First-principles data

CdOsF6 in R-3
functional: SevenNet-0 (machine-learned potential)
second-order elastic constant C44: 18.76 GPa
Hill-averaged Poisson ratio: 0.207
longitudinal sound speed in the polycrystalline material: 2.316 km s⁻¹
transverse elastic wave velocity in the polycrystal: 1.408 km s⁻¹
Debye temperature (elastic): 186.2 K

ordered Cd0.8Hg0.2Se in No. 82
functional: Stillinger-Weber (force field)
second-order elastic constant C44: 32.96 GPa
Hill-averaged Poisson ratio: 0.273
longitudinal sound speed in the polycrystalline material: 3.817 km s⁻¹
transverse elastic wave velocity in the polycrystal: 2.133 km s⁻¹
Debye temperature (elastic): 233.4 K

InAl5P3Sb3 in P3m1
functional: PET-OMat-S (machine-learned potential)
second-order elastic constant C44: 26.74 GPa
Hill-averaged Poisson ratio: 0.275
Vickers hardness (empirical model): 4.476 GPa
longitudinal sound speed in the polycrystalline material: 5.040 km s⁻¹
transverse elastic wave velocity in the polycrystal: 2.809 km s⁻¹
Debye temperature (elastic): 314.0 K

Ta3WO6 in R3
functional: PET-OMAD-S (machine-learned potential)
second-order elastic constant C44: 172.1 GPa
Hill-averaged Poisson ratio: 0.322
longitudinal sound speed in the polycrystalline material: 5.652 km s⁻¹
transverse elastic wave velocity in the polycrystal: 2.899 km s⁻¹
Debye temperature (elastic): 433.1 K

Sc2RhCu in No. 225
functional: r²SCAN
second-order elastic constant C44: 48.34 GPa
Hill-averaged Poisson ratio: 0.340
longitudinal sound speed in the polycrystalline material: 5.301 km s⁻¹
transverse elastic wave velocity in the polycrystal: 2.610 km s⁻¹
Debye temperature (elastic): 340.8 K

Ag7Pt2 in I4/mmm
functional: PET-OMat-S (machine-learned potential)
second-order elastic constant C44: 45.56 GPa
Hill-averaged Poisson ratio: 0.370
longitudinal sound speed in the polycrystalline material: 3.550 km s⁻¹
transverse elastic wave velocity in the polycrystal: 1.612 km s⁻¹
Debye temperature (elastic): 209.8 K

WNi7 in No. 139
functional: EAM (force field)
second-order elastic constant C44: 131.9 GPa
Hill-averaged Poisson ratio: 0.353
longitudinal sound speed in the polycrystalline material: 5.075 km s⁻¹
transverse elastic wave velocity in the polycrystal: 2.417 km s⁻¹
Debye temperature (elastic): 360.7 K

Co3Ni in No. 139
functional: PET-OMat-S (machine-learned potential)
second-order elastic constant C44: 141.9 GPa
Hill-averaged Poisson ratio: 0.271
longitudinal sound speed in the polycrystalline material: 5.784 km s⁻¹
transverse elastic wave velocity in the polycrystal: 3.244 km s⁻¹
Debye temperature (elastic): 485.9 K